DFT results

KAgTiF$_6$ (potassium silver titanium fluoride) (space group P312, #149) by DFT-r2SCAN => ab-plane effective electron mass 42 m_e
CaHI2 (space group C2/m) by r2SCAN+rVV10 => m$_e$* (2° from [001]) 0.65 m_e, m$_e$* along b 0.79 m_e, m$_e$* at 2° from the (100) plane normal 9.7 m_e
Y$_3$K$_9$Si$_{12}$O$_{32}$F$_2$ (space group P$\bar{1}$, #2) by DFT-r2SCAN => m$_e$* at 9° from the (010) plane normal 0.52 m_e, m$_e$* at 5° from [10$\bar{1}$] 0.53 m_e, m$_e$* at 27° from [101] 0.54 m_e
NiPd$_2$O$_6$Se (space group C2/c, #15) by r2SCAN+U => m$_e$* along b 1.7 m_e, m$_e$* (7° from [001]) 2.2 m_e, m$_e$* at 7° from the (100) plane normal 9.9 m_e
Rb$_2$MoO$_8$ (space group P2$_1$/c, #14) by DFT-r2SCAN => electron effective mass m$_e$* along the a direction 17 m_e, m$_e$* along b 26 m_e
RaMnP2O7 (space group P-1) by r2SCAN+U => m$_e$* at 9° from the (100) plane normal 0.48 m_e, m$_e$* at 16° from b 0.50 m_e, electron effective mass in a direction tilted 14 degrees from the perpendicular to the ab plane 0.54 m_e
Mg2OsH4 (space group Cmcm) by DFT-r2SCAN => electron effective mass m$_e$* along the a direction 0.62 m_e, m$_e$* along b 0.91 m_e, c-axis electron effective mass 1.2 m_e
tetragonal ZrO$_2$ by DFT-r2SCAN => ab-plane effective electron mass 0.68 m_e, c-axis electron effective mass 2.4 m_e
ZnGdAsO (space group P4/nmm, #129) by DFT-r2SCAN => ab-plane effective electron mass 0.24 m_e, c-axis electron effective mass 1.3 m_e
BiMg$_2$MnO$_6$ (bismuth magnesium manganese oxide) (space group Cmcm, #63) by r2SCAN+U => c-axis electron effective mass 4.9 m_e, electron effective mass m$_e$* along the a direction 31 m_e, m$_e$* along b 47 m_e
C$_{17}$H$_{15}$BrO$_3$ (space group P$\bar{1}$, #2) by r2SCAN+rVV10 => m$_e$* at 5° from [110] 19 m_e, m$_e$* at 13° from [10$\bar{1}$] 24 m_e, m$_e$* at 19° from [1$\bar{1}$1] 41 m_e
LaPuBr$_6$ (lanthanum plutonium bromide) (space group R$\bar{3}$, #148) by r2SCAN+rVV10 => ab-plane effective electron mass 19 m_e, c-axis electron effective mass 16 m_e
CdFrLiO2 (space group #12) by DFT-r2SCAN => m$_e$* along b 0.24 m_e, m$_e$* at 17° from the (100) plane normal 0.27 m_e, m$_e$* (17° from [001]) 0.39 m_e
Hf$_2$ON$_2$ (space group C2/c, #15) by DFT-r2SCAN => m$_e$* along b 1.6 m_e, m$_e$* at 23° from [101] 1.8 m_e, [10$\bar{1}$]-direction electron mass 2.4 m_e
CrPO$_4$ (space group Pnma, #62) by r2SCAN+U => m$_e$* along b 2.5 m_e, c-axis electron effective mass 4.3 m_e, electron effective mass m$_e$* along the a direction 33 m_e
BiMnBr5 (space group C2/c) by r2SCAN+U+rVV10 => [101]-direction electron mass 0.12 m_e, [10$\bar{1}$]-direction electron mass 14 m_e, m$_e$* along b 16 m_e
RbK2LiPb4 (space group Cmcm) by DFT-r2SCAN => m$_e$* along b 0.24 m_e, electron effective mass m$_e$* along the a direction 0.24 m_e, c-axis electron effective mass 0.51 m_e
olivine-type HoNaGeO$_4$ by DFT-r2SCAN => electron effective mass m$_e$* along the a direction 0.42 m_e, c-axis electron effective mass 0.45 m_e, m$_e$* along b 0.46 m_e
Ca$_2$SnBr$_6$ (calcium tin bromide) (space group P$\bar{3}$1m, #162) by r2SCAN+rVV10 => ab-plane effective electron mass 1.2 m_e, c-axis electron effective mass 5.2 m_e
PbCrTcO6 (space group P312) by DFT-r2SCAN => ab-plane effective electron mass 9.5 m_e, c-axis electron effective mass 1.4 m_e
intermetallic Ca$_2$Mg$_2$Bi$_3$ (space group C2/m, #12) by r2SCAN+rVV10 => m$_e$* at 9° from [101] 0.14 m_e, m$_e$* along b 0.23 m_e, m$_e$* at 10° from [10$\bar{1}$] 0.45 m_e
Cs$_3$Ce$_2$DyS$_6$ (cesium cerium dysprosium sulfide) (space group C2/m, #12) by r2SCAN+rVV10 => m$_e$* along b 0.61 m_e, m$_e$* at 7° from the (100) plane normal 0.62 m_e, m$_e$* (7° from [001]) 0.65 m_e
Sb$_2$SeBr (space group R$\bar{3}$m, #166) by r2SCAN+rVV10 => ab-plane effective electron mass 0.20 m_e, c-axis electron effective mass 0.60 m_e
Cr$_2$Na$_2$SiSe$_6$ (space group C2/m, #12) by DFT-r2SCAN => electron m* at 4° relative to the a axis 1.1 m_e, m$_e$* along b 1.7 m_e, electron effective mass in a direction tilted 4 degrees from the perpendicular to the ab plane 6.9 m_e
YCu$_3$O$_6$H$_6$Cl$_3$ (space group P$\bar{3}$m1, #164) by DFT-r2SCAN => ab-plane effective electron mass 17 m_e
In$_2$BaTe$_2$S$_2$ (space group Cccm, #66) by r2SCAN+rVV10 => electron effective mass m$_e$* along the a direction 0.27 m_e, c-axis electron effective mass 0.54 m_e, m$_e$* along b 1.2 m_e
BiIn$_3$Se$_6$ (bismuth indium selenide) (space group P2$_1$/m, #11) by r2SCAN+rVV10 => m$_e$* along b 0.27 m_e, electron effective mass in a direction tilted 14 degrees from the perpendicular to the ab plane 0.30 m_e, electron m* at 14° relative to the a axis 0.62 m_e
Bi$_2$MgS$_4$ (bismuth magnesium sulfide) (space group R$\bar{3}$m, #166) by r2SCAN+rVV10 => ab-plane effective electron mass 0.20 m_e, c-axis electron effective mass 23 m_e
Na3Eu(CO3)3 (space group Ama2) by DFT-r2SCAN => m$_e$* along b 19 m_e, electron effective mass m$_e$* along the a direction 20 m_e, c-axis electron effective mass 42 m_e
TlBr4 (space group C2/m) by r2SCAN+rVV10 => [101]-direction electron mass 1.2 m_e, m$_e$* along b 2.1 m_e, m$_e$* at 16° from [10$\bar{1}$] 8.4 m_e
C8H12Cl2O4 (space group P21/c) by r2SCAN+rVV10 => m$_e$* along b 4.8 m_e, m$_e$* (3° from [001]) 12 m_e, m$_e$* at 3° from the (100) plane normal 22 m_e
CsBeCrS$_3$ (cesium beryllium chromium sulfide) (space group Cmcm, #63) by DFT-r2SCAN => c-axis electron effective mass 0.35 m_e, electron effective mass m$_e$* along the a direction 6.4 m_e